rev-vdW-DF2 run on clean NiAl(110), ordered monolayer of the alkyne C6H10 (R-C≡CH → RCC* + ½ H2, R = butyl), packing density 4.33 molecules/nm², 1 per supercell (remark: not checked against measurements) finished: energy change per molecule on reaction of the gas with the uncoated surface (negative if energy is released) = -1.54 eV, monolayer formation energy per unit area from the uncoated surface and the gas (negative if favourable) = -6.7 eV/nm², bare-substrate work function = 4.96 eV
BEEF-vdW on rev-vdW-DF2 geometries run on clean tantalum (110) surface, ordered monolayer of the alkyne C12H5F17 (R-C≡CH → RCC* + ½ H2, R = 1H,1H,2H,2H-perfluorodecyl), packing density 2.61 molecules/nm², 1 per supercell (remark: not checked against measurements) finished: energy change per molecule on reaction of the gas with the uncoated surface (negative if energy is released) = -4.31 eV, bare-substrate work function = 5.01 eV
optB88-vdW on rev-vdW-DF2 geometries run on clean tungsten (110) surface, ordered monolayer of the thiol C18H38S (R-SH → RS* + ½ H2, R = octadecyl), packing density 4.04 molecules/nm², 2 per supercell (remark: not checked against measurements) finished: energy change per molecule on reaction of the gas with the uncoated surface (negative if energy is released) = -4.34 eV
optB88-vdW on rev-vdW-DF2 geometries run on clean niobium (110) surface, ordered monolayer of the phosphonic acid C12H27O3P (R-PO(OH)2 → RPO3H* + ½ H2, R = dodecyl), packing density 4.34 molecules/nm², 1 per supercell (remark: not checked against measurements) finished: energy change per molecule on reaction of the gas with the uncoated surface (negative if energy is released) = -4.51 eV
optB88-vdW on rev-vdW-DF2 geometries run on clean monoclinic ZrO2(-111), ordered monolayer of C6H6O (R-OH → RO* + H*, R = phenyl, H* on a surface anion), packing density 2.25 molecules/nm², 1 per supercell (remark: not checked against measurements) finished: energy change per molecule on reaction of the gas with the uncoated surface (negative if energy is released) = -2.19 eV
optB88-vdW on rev-vdW-DF2 geometries run on clean silver (111) surface, ordered monolayer of the phosphonic acid C12H11O3P (R-PO(OH)2 → RPO3H* + ½ H2, R = biphenyl-4-yl), packing density 3.47 molecules/nm², 1 per supercell (remark: not checked against measurements) finished: energy change per molecule on reaction of the gas with the uncoated surface (negative if energy is released) = -1.97 eV
optB88-vdW on rev-vdW-DF2 geometries run on clean cobalt (0001) surface, ordered monolayer of the phosphonic acid C18H39O3P (R-PO(OH)2 → RPO3* + H2, R = octadecyl), packing density 3.81 molecules/nm², 1 per supercell (remark: not checked against measurements) finished: energy change per molecule on reaction of the gas with the uncoated surface (negative if energy is released) = -3.04 eV
r²SCAN+rVV10 on rev-vdW-DF2 geometries run on α-Al2O3 (surface orientation (1-102), no adsorbates), ordered monolayer of the phosphonic acid C8H19O3P (R-PO(OH)2 → RPO3H* + H*, R = octyl, H* on a surface anion), packing density 2.74 molecules/nm², 2 per supercell (remark: not checked against measurements; protons moved, so the layer isn't quite the equation's product) finished: energy change per molecule on reaction of the gas with the uncoated surface (negative if energy is released) = -4.84 eV
optB88-vdW on rev-vdW-DF2 geometries run on clean rhodium (111) surface, ordered monolayer of the sulfonic acid C8H18O3S (R-SO3H → RSO3* + ½ H2, R = octyl), packing density 3.22 molecules/nm², 1 per supercell (remark: not checked against measurements) finished: energy change per molecule on reaction of the gas with the uncoated surface (negative if energy is released) = -1.96 eV
rev-vdW-DF2 run on hexagonal 4H-SiC(0001) with one OH per top-layer Si, ordered monolayer of the aminosilane C14H16F17NSi (O-H* + R-SiMe2(NMe2) → O-SiMe2R* + HNMe2, R = 1H,1H,2H,2H-perfluorodecyl), packing density 2.44 molecules/nm², 1 per supercell (remark: not checked against measurements; on the hexagonally stacked one of this polytype's two terraces) finished: energy change per molecule on reaction of the gas with the uncoated surface (negative if energy is released) = -0.74 eV, monolayer formation energy per unit area from the uncoated surface and the gas (negative if favourable) = -1.8 eV/nm²
BEEF-vdW on rev-vdW-DF2 geometries run on bare WC(0001), ending in W, ordered monolayer of the thiol C12H26S (R-SH → RS* + ½ H2, R = dodecyl), packing density 5.47 molecules/nm², 2 per supercell (remark: not checked against measurements) finished: energy change per molecule on reaction of the gas with the uncoated surface (negative if energy is released) = -2.31 eV, bare-substrate work function = 5.09 eV
rev-vdW-DF2 run on clean TiN(100), ordered monolayer of the carboxylic acid C19H38O2 (R-COOH → RCOO* + ½ H2, R = octadecyl), packing density 3.74 molecules/nm², 1 per supercell (remark: not checked against measurements) finished: energy change per molecule on reaction of the gas with the uncoated surface (negative if energy is released) = -3.74 eV, monolayer formation energy per unit area from the uncoated surface and the gas (negative if favourable) = -14.0 eV/nm², bare-substrate work function = 3.20 eV
BEEF-vdW on rev-vdW-DF2 geometries run on bare AlN(10-10), ordered monolayer of the amine C8H19N (R-NH2 → RNH2*, R = octyl), 3.24 molecules per nm², 1 per cell (remark: not checked against measurements; protons moved, so the layer isn't quite the equation's product) finished: energy change per molecule on reaction of the gas with the uncoated surface (negative if energy is released) = -2.78 eV
optB88-vdW on rev-vdW-DF2 geometries run on bare Al(111), ordered monolayer of the thiol C18H38S (R-SH → RS* + ½ H2, R = octadecyl), 4.15 molecules per nm², 2 per cell (remark: not checked against measurements; a thicker slab binds a little more weakly) finished: energy change per molecule on reaction of the gas with the uncoated surface (negative if energy is released) = -3.25 eV
BEEF-vdW on rev-vdW-DF2 geometries run on clean rhenium (0001) surface, ordered monolayer of the amine C6H7N (R-NH2 → RNH2*, R = phenyl), packing density 5.08 molecules/nm², 2 per supercell (remark: not checked against measurements; not every molecule is bonded to the surface) finished: energy change per molecule on reaction of the gas with the uncoated surface (negative if energy is released) = -0.47 eV
BEEF-vdW on rev-vdW-DF2 geometries run on clean monoclinic HfO2(001), ordered monolayer of the carboxylic acid C13H23F3O2 (R-COOH → RCOO* + H*, R = 12,12,12-trifluorododecyl, H* on a surface anion), packing density 3.79 molecules/nm², 1 per supercell (remark: not checked against measurements; the surface may rebuild to a lower form; includes a rearrangement of the surface) finished: energy change per molecule on reaction of the gas with the uncoated surface (negative if energy is released) = -2.60 eV
rev-vdW-DF2 run on bare θ-TaN(0001), ending in Ta, ordered monolayer of the phosphonic acid C10H6F17O3P (R-PO(OH)2 → RPO3H* + ½ H2, R = 1H,1H,2H,2H-perfluorodecyl), 3.36 molecules per nm², 1 per cell (remark: not checked against measurements; the uncoated surface has a lower, rebuilt form; a packing that reacted further is lower, so the layer may not last) finished: energy change per molecule on reaction of the gas with the uncoated surface (negative if energy is released) = -3.50 eV, monolayer formation energy per unit area from the uncoated surface and the gas (negative if favourable) = -11.8 eV/nm²
r²SCAN+rVV10 on rev-vdW-DF2 geometries run on clean iridium (111) surface, ordered monolayer of the phosphonic acid C18H39O3P (R-PO(OH)2 → RPO3H* + ½ H2, R = octadecyl), packing density 4.49 molecules/nm², 2 per supercell (remark: not checked against measurements; a thicker slab probably binds a little more strongly; a proton has passed between the heads, so the equation gives their average form) finished: energy change per molecule on reaction of the gas with the uncoated surface (negative if energy is released) = -2.83 eV
r²SCAN+rVV10 on rev-vdW-DF2 geometries run on Si(111), with one OH on each top Si atom, ordered monolayer of the aminosilane C12H29NSi (O-H* + R-SiMe2(NMe2) → O-SiMe2R* + HNMe2, R = octyl), packing density 3.13 molecules/nm², 2 per supercell (remark: not checked against measurements; includes a rearrangement of the surface) finished: energy change per molecule on reaction of the gas with the uncoated surface (negative if energy is released) = -0.95 eV
rev-vdW-DF2 run on clean gold (111) surface, ordered monolayer of the phosphonic acid C6H6F9O3P (R-PO(OH)2 → RPO3H* + ½ H2, R = 1H,1H,2H,2H-perfluorohexyl), packing density 2.29 molecules/nm², 1 per supercell (remark: not checked against measurements; without the herringbone reconstruction) finished: energy change per molecule on reaction of the gas with the uncoated surface (negative if energy is released) = -0.80 eV, monolayer formation energy per unit area from the uncoated surface and the gas (negative if favourable) = -1.8 eV/nm², bare-substrate work function = 5.48 eV
optB88-vdW on rev-vdW-DF2 geometries run on clean platinum (111) surface, ordered monolayer of the phosphonic acid C18H39O3P (R-PO(OH)2 → RPO3* + H2, R = octadecyl), packing density 3.75 molecules/nm², 1 per supercell (remark: not checked against measurements) finished: energy change per molecule on reaction of the gas with the uncoated surface (negative if energy is released) = -1.92 eV
rev-vdW-DF2 run on clean MgO(100), ordered monolayer of the sulfonic acid C6H6O3S (R-SO3H → RSO3* + H*, R = phenyl, H* on a surface anion), packing density 3.79 molecules/nm², 2 per supercell (remark: not checked against measurements) finished: energy change per molecule on reaction of the gas with the uncoated surface (negative if energy is released) = -2.32 eV, monolayer formation energy per unit area from the uncoated surface and the gas (negative if favourable) = -8.8 eV/nm²
r²SCAN+rVV10 on rev-vdW-DF2 geometries run on unpassivated (110) face of rutile-structured TiO2, ordered monolayer of the carboxylic acid C11H5F17O2 (R-COOH → RCOO* + H*, R = 1H,1H,2H,2H-perfluorodecyl, H* on a surface anion), packing density 3.49 molecules/nm², 2 per supercell (remark: not checked against measurements; sensitive to the slab's thickness; protons moved, so the layer isn't quite the equation's product) finished: energy change per molecule on reaction of the gas with the uncoated surface (negative if energy is released) = -2.51 eV
r²SCAN+rVV10 on rev-vdW-DF2 geometries run on clean nickel (111) surface, ordered monolayer of the phosphonic acid C18H39O3P (R-PO(OH)2 → RPO3* + H2, R = octadecyl), packing density 3.21 molecules/nm², 1 per supercell (remark: not checked against measurements) finished: energy change per molecule on reaction of the gas with the uncoated surface (negative if energy is released) = -2.72 eV, bare-substrate work function = 5.01 eV